CrHfCN in P4/mmm, Ti substituting for Hf, 1 in 8 by MACE-MPA-0 (machine-learned potential) -> substitutional energy 0.10 eV
MgP2 in Pna2_1, selenium substituting for phosphorus (site 2 of 2), 1 in 16 by r2SCAN+D3(BJ)-ATM -> substitutional energy 0.69 eV
MnAg2GeS4 in I-4, phosphorus substituting for sulfur, 1 in 16 by HSE06 (remark: doubtful: it includes the strain energy of another functional's geometry) -> substitutional energy 1.99 eV
RhPd4Zn5 in P4/mmm, Ga substituting for Zn (site 1 of 3), 1 in 20 by PET-OMat-S (machine-learned potential) -> substitutional energy -0.06 eV
InNiNb4C2 in P-6m2, iron substituting for nickel, 1 in 4 by PET-OMat-S (machine-learned potential) -> substitutional energy 0.51 eV
ordered Zr0.75Ti0.25S2, arsenic substituting for sulfur (next to 1 Ti and 2 Zr) in a sheet, 1 in 24 by PET-OMAD-S (machine-learned potential) -> substitutional energy 2.40 eV
Nb4Hf3C2N5 in P1, selenium substituting for nitrogen (site 3 of 5), 1 in 10 by HSE06 -> substitutional energy 4.29 eV
Sn3Pb4S5Se2 in Cm, antimony substituting for tin (site 1 of 3), 1 in 9 by vdW-DF3-opt1 (remark: doubtful: it includes the strain energy of another functional's geometry) -> substitutional energy 1.03 eV
Ta6Mo in R-3m, Zr substituting for Ta (next to 3 Mo and 11 Ta), 1 in 24 by PBEsol -> substitutional energy 0.43 eV
AgNi8Y3 in R3m, strontium substituting for yttrium (next to 12 Ni and 4 Y), 1 in 9 by HSE06 (remark: doubtful: it includes the strain energy of another functional's geometry) -> substitutional energy 1.66 eV
Mg7Ba6 in R-3m, lead substituting for magnesium (3-fold site), 1 in 14 by LDA (remark: doubtful: it includes the strain energy of another functional's geometry) -> substitutional energy -1.21 eV
lanthanum disilicate (La2Si2O7) in P1, sulfur substituting for oxygen (site 1 of 14), 1 in 28 by r2SCAN+rVV10 (remark: doubtful: it includes the strain energy of another functional's geometry) -> substitutional energy 3.41 eV